First-principles data

## oxidative attack of aqueous H2O2, together with HCl, on the Ge–Si bond of the SiGe model cluster GeH2(SiH3)-SiH3, one-step oxidation mechanism, with 3 additional explicit waters, etchant as a preformed complex at 1 M
ωB97M-V/SMD//B3LYP-D4 results
remark: this method missed its lab check
electronic energy of the reactant complex relative to the separated reactants: -25.2 kJ/mol
electronic energy of the transition state relative to the separated reactants (Ge-O forms, Si-O forms, Ge-Si breaks, O-O breaks and H transfer): 91.5 kJ/mol
electronic energy of the product complex relative to the separated reactants: -470.5 kJ/mol

## *SiBrI → *SiI + *Br on TaSi2(10-12) (Si-terminated)
harmonic transition-state theory on rev-vdW-DF2 results
remark: this method missed its lab check on barriers
log10 of the forward rate constant in s⁻¹ (200 °C): 10.6
log10 of the forward rate constant in s⁻¹ (300 °C): 10.9
log10 of the forward rate constant in s⁻¹ (400 °C): 11.2
log10 of the backward rate constant in s⁻¹ (300 °C, per site at unit coverages): 4.1

## electron-induced dipolar dissociation of gaseous TiO(OH) into O⁻ and Ti(OH)⁺
B2GP-PLYP-D3(BJ)//ωB97X-D3(BJ) results
remark: not checked against measurements
thermochemical threshold energy at 0 K: 12.11 eV

## substitutional Ni at the Mo site 0.6 Å below the Si-terminated Mo3Si(110) surface
BEEF-vdW on rescaled rev-vdW-DF2 geometries results
remark: the same calculation in rev-vdW-DF2 missed its lab check on pure metals
substitution energy (Ni taken from ferromagnetic solid Ni, Mo returned to solid Mo): 0.43 eV
segregation energy (from the like site 4.1 Å deep, negative if this site is favored): -0.69 eV

## wurtzite-type AlN with erbium substituted on 33.3% of the cation sites, stress-free, Al32Er16N48 SQS supercell, one configuration, monodomain
DFT (PBEsol) results
remark: not checked against measurements
elastic constant C11: 254 GPa
elastic constant C12: 132 GPa
elastic constant C13: 122 GPa
elastic constant C33: 211 GPa
elastic constant C44: 76 GPa

## amorphous phase of In-Ga-Zn-O with 1:3:6 cation stoichiometry, O atom (neighbours Zn at 1.82 Å (which has 3 O), Zn at 1.87 Å (3 O), Zn at 1.88 Å (4 O); 3.6 Å from the defect) at an O vacancy (charge +1; the missing O was bonded to 1 Ga and 3 Zn; nearest metals Zn at 1.7 Å, Zn at 1.9 Å, Zn at 2.2 Å, Zn at 2.9 Å and Ga at 2.9 Å)
r2SCAN meta-GGA results
remark: a learned potential made the glass; this form is never the stable one in HSE06
net s spin on the atom (in its PAW sphere): 0.002 electrons
net p spin on the atom (in its PAW sphere): 0.034 electrons

## C vacancy near the interface of SiO2 on 4H-SiC(11-20), interface 2, 5.3 Å deep in SiC (4H polytype), site with Si coordination number 4
HSE06 hybrid DFT results
remark: one site in one model; a metastable level; this method missed its lab check
vertical level above valence band of 4H-SiC (charge 0 to -1): 3.34 eV
relaxation energy after the vertical transition (charge 0 to -1): 0.53 eV
vertical level above valence band of 4H-SiC (charge -1 to 0): 2.22 eV
relaxation energy after the vertical transition (charge -1 to 0): 0.60 eV
mass-weighted displacement ΔQ between the charge states (0/-1): 2.2 amu^½ Å

## α-cristobalite SiO2 (101) with silanol number α_OH = 4.9 nm⁻² (single silanols), Hf atom (in C4H11HfO3; bonded to 3 O, and to 2 O of the surface) of the adsorbed product of the step O-Hf(OEt)3* + H2O → O-Hf(OH)(OEt)2* + EtOH (earlier: Hf(OEt)4 monomer binds at O-H and loses OEt as EtOH), areal coverage of 0.61 per square nanometer
r²SCAN+rVV10 results
remark: the product may have lower forms
shortest bond length Hf-O: 1.90 Å
longest bond length Hf-O: 2.03 Å
shortest bond length Hf-O (to the surface): 1.94 Å
longest bond length Hf-O (to the surface): 2.38 Å
height above the adsorbate-free surface's top heavy atom: 1.2 Å

## gas-phase dissociation CuCp(C2H4)⁻ (rearranged) → Cu(C2H4)⁻ (as loosely held pieces) + Cp
ωB97M-V//ωB97X-D3(BJ) results
remark: not checked against measurements; the ion is at best metastable; a dipole-bound anion wouldn't show in this basis
dissociation energy at 0 K: 2.60 eV

## 8-formula-unit BaTiO3 perovskite supercell with 7 Sn substituted for Ti, one quasi-random cell, stress-free, space group Pm-3m
r²SCAN+rVV10 results
remark: not checked against measurements
share of O in the valence band edge: 0.99
share of Sn in the conduction band edge: 0.59
share of O in the conduction band edge: 0.37

## bare Mo(110) slab, reaction toluidine → C7H8N* + H* (by N-H scission; toluidine = p-toluidine), 1.12 nm² periodic slab model
r²SCAN+rVV10 results
N-H distance at the transition state (a bond that the reaction breaks): 1.41 Å
lower bound on the transition state's imaginary frequency: 1368 cm-1

## amorphous In-Ga-Zn oxide (In:Ga:Zn = 1:1:2), H on metal at an O vacancy holding two H (charge +2)
r2SCAN meta-GGA results
remark: such values missed their lab check, which had only other elements; a learned potential made the glass; some sites include a lasting rearrangement of the glass
size of the quadrupole coupling C_Q of ²H (mean over 5 sites): 0.048 MHz
size of the quadrupole coupling C_Q of ²H (lowest of 5 sites): 0.032 MHz
size of the quadrupole coupling C_Q of ²H (highest of 5 sites): 0.066 MHz
scatter (1σ) of the size of the quadrupole coupling C_Q of ²H (over 5 sites): 0.013 MHz

## 4H-SiC (space group P63mc), interstitial C next to interstitial N, 4H polytype, charge +1, Cs symmetry, local vibrational mode: the 3rd highest of 5
r2SCAN meta-GGA results
harmonic wavenumber: 1266 cm-1
harmonic wavenumber (¹³C in place of ¹²C at the defect's C): 1262 cm-1
harmonic wavenumber (¹⁵N in place of ¹⁴N at the defect's N): 1256 cm-1
harmonic wavenumber (¹³C in place of ¹²C at a C 1.34 Å from the defect's C): 1235 cm-1

## silicon (Si) (space group Fd-3m), interstitial B at the 90° Shockley partial, Burgers vector 1/6⟨112⟩, line along ⟨110⟩, glide plane (111), core structure: glide set, with the double-period reconstruction, one defect per 15.4 Å of line
HSE06 on r²SCAN geometries results
remark: the same calculation in r2SCAN missed its lab check; the core shifts or is rebuilt, so it depends on the defects' spacing
binding energy to the dislocation (positive if they attract, Fermi level at mid-gap, charge 0 at the core and +1 in the bulk): 1.94 eV
binding energy to the dislocation (positive if they attract, charge -1): 2.39 eV

## iridium (Ir) (space group Fm-3m), Al on Ir's site at the coherent twin boundary on (111)
r2SCAN meta-GGA results
remark: not checked against measurements; the reference site may not be converged
segregation energy (on the site nearest the fault plane, negative if bound): -0.129 eV
segregation energy (on the lowest site near the fault, negative if bound): -0.133 eV

## gas-phase dissociative ionization e⁻ + GaMe2Et → GaMeEt⁺ + CH3 + 2 e⁻
B2GP-PLYP-D3(BJ)//ωB97X-D3(BJ) results
remark: not checked against measurements
thermochemical threshold energy at 0 K: 8.95 eV